{"compound": "Zr4GaC2", "space_group": "Cmcm", "method": "r²SCAN", "ρ(300 K) for 8 nm × 8 nm wire (r2SCAN, SOC-corrected where applicable) [μΩ cm]": 33.2, "electron transport relaxation time τtr at 300 K (Drude model, r2SCAN, incl. any SOC correction) [fs]": 11.2, "phonon-limited resistivity at 77 K from the Ziman formula (r2SCAN, including any spin-orbit correction) [μΩ cm]": 4.31, "r²SCAN intraband plasma frequency with spin-orbit coupling correction, if any [eV]": 3.40, "r2SCAN phonon-limited temperature coefficient of resistivity α at 300 K with any correction for spin-orbit coupling [% per K]": 0.410, "r2SCAN electrical resistivity anisotropy ratio (max/min, including any SOC correction)": 2.73}
{"compound": "Ca2Ru2Al", "space_group": "Immm", "system": "spin-orbit: if heavy", "method": "r²SCAN", "ρ(300 K) for 8 nm × 8 nm wire (r2SCAN, SOC-corrected where applicable) [μΩ cm]": 12.0}